{"formula": "self-trapped holes (a peroxide at charge +2) in amorphous Ga-Zn oxide (Ga:Zn = 1:5)", "xc": "HSE06 (relaxed in HSE06)", "remark": "a learned potential made the glass; not checked against measurements, and a related check on crystals missed", "standard deviation over sites at the top of the valence band of the effective correlation energy U [eV]": 0.52}